{"compound": "SnHf3C2Ge2", "space_group": "Pmm2", "method": "DFT (PBE)", "DOS near E_F (about ±0.2 eV) [states/eV per atom]": 0.469}
{"compound": "Hg2PbSnS4", "space_group": "Cmmm", "method": "DFT-LDA", "DOS near E_F (about ±0.2 eV) [states/eV per atom]": 0.228}
{"compound": "NbGaC2", "space_group": "P-3m1", "system": "cell parameters taken from NbSiC2", "method": "rev-vdW-DF2", "DOS near E_F (about ±0.2 eV) [states/eV per atom]": 0.193}
{"compound": "Nb4WCN4", "space_group": "R3m", "method": "r2SCAN+rVV10", "DOS near E_F (about ±0.2 eV) [states/eV per atom]": 0.391}